Formula  Case  Method  Remark  Oxygen-17 quadrupolar coupling C_Q [MHz]
InGaZnO4 (amorphous)  O atom (bonded to 3 In and 1 Zn; 3.44 Å from the defect) at interstitial H (charge +1; as a hydroxyl; nearest metals Ga at 2.5 Å, In at 2.6 Å, In at 2.7 Å, In at 2.9 Å and Ga at 2.9 Å)  LAK on r²SCAN geometries  such values missed their lab check; a learned potential made the glass; includes a lasting rearrangement of the glass  -1.47